First-principles data

Formula & System & Method & Remark & Voronoi spin population of the atom [electrons] \\
\hline
diamond cubic Si & F–Pt complex (F(i)–Pt(Si)), charge 0, spin 1/2, about Cs symmetry, nucleus: Si with 3 Si at 2.34 to 2.36 Å and 1 Pt at 2.35 Å, 2.35 Å from the atom with the most spin, mean of 2 alike & PBEsol on HSE06 geometries & not a gapped ground state in this method; sensitive to the k-mesh & 0.095 \\